Simulation summary

Task: estimate the HSE06 hybrid DFT result for tetragonal CsKNa2Se2 (space group #115) (remark: doubtful: it includes the strain energy of another functional's geometry).
Answer: ΔE_mix vs. F-43m KNaSe and F-43m CsNaSe 9.147 meV per atom